Calculated properties

DFT-PBEsol run on Ru(0001) with no preadsorbed species, band of the symmetric N-C stretch of CH3 bonded to N (5 modes per cell) at the reacting site after the step Ta(NMe2)5 → Ta(NMe2)4* + NMe2*, cell area 1.0 nm² (remark: not checked against measurements; another conformer than in r2SCAN+rVV10; the product may have lower forms) finished: infrared intensity (per cell, field normal to the surface) = 52 km/mol
DFT-PBEsol run on silicon (001) (clean, 2x1 reconstruction), band of the Si-C stretch of CH3 bonded to Si (one mode per cell) at the reacting site after the step SiH3CH3(g) → SiH2CH3* + H* (at the two atoms of one dimer (bare Si and bare Si)), cell area 2.4 nm² (remark: not checked against measurements; the product may have lower forms) finished: infrared intensity (per cell, field normal to the surface) = 12 km/mol
r2SCAN+rVV10 run on SiO2(101) (α-cristobalite, 4.9 single silanols/nm²), band of the Si-O stretch of OH bonded to Si (mixed with the bend of OH bonded to Si; motion of the slab's own bonds; the lower in wavenumber of 2 such; one mode per cell) at the reacting site before the step O-MoCl4* + N2H4 → O-MoCl3(NHNH2)* + HCl (earlier: MoCl5 binds at O-H and loses Cl as HCl), cell area 1.6 nm² (remark: not checked against measurements) finished: infrared intensity (per cell, field normal to the surface) = 18 km/mol
DFT-PBEsol run on bare β-Ga2O3(010), band of the skeletal bend at N bonded to two C and two Ga (mixed with the Ga-N stretch of N bonded to two C and two Ga; skeletal bend at Ga bonded to N and three O; one mode per cell) at the reacting site after the step SiMe3(NMe2) → SiMe3* + NMe2*, 1.4 nm² cell (remark: not checked against measurements; the product may have lower forms; rough, from few k-points) finished: infrared intensity (per cell, summed over both in-plane directions) = 29 km/mol
rev-vdW-DF2 run on Mo(110) with no preadsorbed species, band of the antisymmetric stretch of H bonded to Mo and Si (mixed with the symmetric stretch of H bonded to Mo and Si; 2 modes per cell) at the reacting site after the step SiH4 → SiH3* + H*, cell area 1.1 nm² (remark: not checked against measurements; the product may have lower forms) finished: infrared intensity (per cell, field normal to the surface) = 2.9 km/mol
DFT-PBEsol run on hydroxylated m-HfO2(-111) with 2.3 terminal and 2.3 bridging OH groups per nm², band of the Hf-O stretch of OH bonded to Hf (one mode per cell) at the reacting site before the step O-H* + O-Hf(OH)3* → (O)2Hf(OH)2* + H2O (earlier: HfCl4 binds at O-H and loses Cl as HCl, then H2O replaces the grafted group's Cl with OH, releasing HCl (three times)), cell area 1.3 nm² (remark: not checked against measurements) finished: infrared intensity (per cell, field normal to the surface) = 0.5 km/mol
rev-vdW-DF2 run on (0001) surface of β-Si3N4 bearing 6.0 NH2 and 6.0 NH per square nanometer, band of the antisymmetric N-H stretch of weakly hydrogen-bonded NH2 bonded to Si (2 modes per cell) at the reacting site after the step N-MoF5* + NH3 → N-MoF4(NH2)* + HF (earlier: MoF6 binds at N-H and loses F as HF; one surface proton had also moved), cell area 1.5 nm² (remark: not checked against measurements; the product may have lower forms) finished: infrared intensity (per cell, field normal to the surface) = 8.7 km/mol
DFT-PBEsol run on ZB ZnS(110) at a coverage of 1 H2S per top-layer Zn (2/3 as H2S*, 1/3 as SH* + H*), band of the bend of SH bonded to Si and Zn (mixed with the rock of CH3 bonded to Si; the higher in wavenumber of 2 such; one mode per cell) at the reacting site after the step S-H* + SiMe3(NMe2) → S-SiMe3* + HNMe2, cell area 1.2 nm² (remark: not checked against measurements; the product may have lower forms; rough, from few k-points) finished: infrared intensity (per cell, summed over both in-plane directions) = 120 km/mol